According to PBEsol, PdPtNiGa (P4/nmm) has a density of states within about 0.2 eV of the Fermi level of 0.873 states/eV per atom.